DFT results

At the r2SCAN level, NaTh2S3 in C2/m shows a formation energy of -1.93 eV per atom.
At the r2SCAN+U level, Y2MoO6 in No. 13 shows a formation energy of -3.17 eV per atom.
According to r2SCAN, TbNi4B in No. 191 has a formation energy of -0.48 eV per atom.
According to r2SCAN, SrCa2(O2)3 in C2/c has a volume per atom of 13.4 A^3/atom.
At the r2SCAN level, Fe4NiSn4 in No. 12 shows a shear modulus of 32 GPa and an E-modulus of 84 GPa.
At the the study of adsorption in HSE06+D4 (starting from r2SCAN's structures) level, the (001) surface of Hf4Si3As5 in P-42m shows a H adsorption energy (HSE06+D4) of -0.49 eV, an E_ads of OH (HSE06+D4) of 0.12 eV and a ΔΔE_ads(H − OH) with the D4-corrected HSE06 hybrid functional of -0.61 eV.
At the r2SCAN level, the (10-11) face of dimolybdenum nitride in No. 194 shows an electron work function of 4.45 eV. When Mo2N (phase not stated) is measured, the work function is 5.33 eV.
According to HSE06, magnesium bismuthate in No. 60 has a calculated band-gap energy of 1.21 eV. As measured, Bi2MgO6 (P42/mnm) has an optical gap of 1.8 eV (diffuse reflectance).
According to r2SCAN, NiPt6Al2 in No. 69 has a site magnetic moment (max.) of 0.72 μB, a μ0M of 0.00 T, an abs((N_↑ − N_↓)/(N_↑ + N_↓)) at EF of 0.00 % and a ferromagnetic stabilization energy relative to the lowest competing magnetic order of -18 meV per magnetic atom.
At the r2SCAN level, ordered Mg0.2Zn0.8S in No. 31 shows a shear modulus of 33 GPa and an E-modulus of 86 GPa.
At the r2SCAN level, the (001) face of Pd6B in No. 5 (slab: large) shows a hydrogen adsorption energy calculated with the r²SCAN functional of -0.81 eV, an oxygen adsorption energy calculated with the r²SCAN functional of 0.80 eV and a r2SCAN adsorption energy of H relative to that of O of -1.61 eV.
According to r2SCAN, GdHfTaO6 in No. 33 has a calculated band-gap energy of 4.78 eV.
According to r2SCAN, the (0001) surface of Cu2Te in P-3m1 has an E_surf of 0.06 J/m².
According to BEEF-vdW, on RPBE's structures, the (0001) surface of Ti5Si2N8 in P-3m1 (slab: large) has a BEEF-vdW chlorine adsorption energy E_ads of -0.09 eV, an adsorption energy ΔE_ads of OH calculated with the BEEF-vdW functional of -0.13 eV and a chlorine adsorption energy minus OH adsorption energy calculated with the BEEF-vdW functional of 0.03 eV.
According to r2SCAN, Mg13Hg4Al12 in No. 217 has a volume per atom of 19.9 A^3/atom.
At the the study of doping limits (r2SCAN, against HSE06's band edges) level, Ga4As3P in P-43m shows an n-type pinning energy below the CBM of -0.14 eV and a p-type doping limit relative to the valence band maximum of -0.78 eV.
At the r2SCAN level, the (101) face of MnPtSi in No. 62 shows an E_surf of 1.47 J/m².
At the r2SCAN level, K2(NO2)(NO3) in No. 5 (spin-paired calculation) shows a crystallographic density Dx of 2.11 g cm⁻³ and a cohesive energy of 3.84 eV per atom.
At the r2SCAN level, the (110) face of MgAu2 in No. 139 shows an E_surf of 0.78 J/m².
At the r2SCAN+rVV10 level, W3SbSe5 in No. 8 shows a crystallographic density Dx of 9.28 g cm⁻³, a decomposition energy (negative if stable) of 128 meV per atom, a cohesive energy of 4.99 eV per atom and a N(EF) of 0.11 per eV per atom.
According to r2SCAN, MoBO3 in No. 167 has a formation energy of -2.17 eV per atom.
According to r2SCAN, the (111) surface of Lu2O3 in Ia-3 has an E_vac − E_VBM of 5.67 eV.
According to r2SCAN, the (010) face of Ag2HgSiO4 in No. 42 has an E_vac − E_VBM of 6.17 eV.
At the HSE06 level, Ba2GaTaO6 in No. 225 shows a volume per atom of 13.0 A^3/atom.
According to HSE06, Ca3Ti2O7 in No. 36 has a volume per atom of 11.8 A^3/atom.
At the r2SCAN for the defects, against the other code's G0W0 band edges level, Ti4SnO10 in P-1 shows a p-type limit of EF − EV(G0W0) of 1.60 eV and an n-type Fermi-level limit below the G₀W₀ conduction band edge of 0.17 eV.
According to r2SCAN, Ag4Mg8ZnAl3Te16 in P1 has a magnetic moment per atom of 0.00 μB/atom.
According to r2SCAN+rVV10, the (13-1) face of KBa3SbTe2 in No. 9 has an E_surf of 0.55 J/m².
At the r2SCAN level, SrAu2SiS4 in No. 23 shows a crystallographic density Dx of 5.55 g cm⁻³, a decomposition energy (negative if stable) of 49 meV per atom and a cohesive energy of 4.07 eV per atom.
At the r2SCAN+rVV10 level, AgMgInSe3 in No. 8 shows an incompressibility of 52 GPa.
At the r2SCAN level, Mn11Ge8 in No. 62 shows a formation energy of -0.15 eV per atom.
According to r2SCAN, Ti11Ta7Sn9C12 in No. 8 has a shear modulus of 98 GPa and an E-modulus of 243 GPa.